Task: estimate the optB88-vdW//rev-vdW-DF2 result for the reaction of surface-bound MoO₂Br₂ with one hydrogen adatom that leaves MoO₂Br and HBr adsorbed on the Mo/N-terminated (001) face of beta-phase Mo₂N (remark: this method puts whole depositions too far uphill).
Answer: reaction energy at infinite separation of the adsorbed species 2.26 eV

Task: estimate the rev-vdW-DF2 result for loss of the (CH₃)₃CN ligand from adsorbed Mo((CH₃)₃CN)Cl₂, giving MoCl₂* + (CH₃)₃CN*, on Mo(110) (remark: this method puts whole depositions too far uphill; a bond is so stretched that an adsorbate may be little more than its pieces).
Answer: reaction energy at infinite separation of the adsorbed species -0.88 eV